We ran derived from r2SCAN, and from the RPA on the lowest face (on RPBE's orbitals, with r2SCAN's relaxation) on ScNi (space group Cmcm) and found that its Gb/γs with b the interatomic spacing and γs from the RPA is 5.5.
We ran r2SCAN+U on CuW2O6 (space group Immm) and found that its calculated density is 8.37 g/cm³, its energy above the convex hull of competing phases is 101 meV per atom and its density of states at the Fermi energy is 0.14 per eV per atom.
We ran r2SCANh on Sr₅Ge₂Te₂ (space group Cmce, #64) and found that its cell volume per atom is 33.1 A^3/atom.
When DyLiO₂ (space group R3̄m, #166) is calculated with r2SCAN+rVV10, the electron DOS mass is 1.82 m₀, the density of states effective mass of holes mdh is 8.14 m₀, the smallest splitting between the lowest and next conduction bands near the conduction band minimum is 3.12 eV, the lightest principal electron mass is 0.73 m₀, the electron effective mass in the heaviest direction is 1.04 m₀ and the abs(Ec↑ − Ec↓) is 0.00 eV.